a-HfO2 slab with 6.7 surface OH per nm², tetrakis(dimethylamido)hafnium adsorbed on a full inhibitor layer of p-toluidine (bound by toluidine + OH* → C7H8N* + H2O; 4.2 per nm²), supercell area 1.19 nm², p_gas = 10 Pa by transition-state theory on optB88-vdW//r²SCAN+rVV10 (remark: not checked against measurements; one patch of a glass that a learned potential made; with estimated vibrations) => log10 of the equilibrium fractional coverage by the intact molecule, ignoring reactions (250 °C) -7.3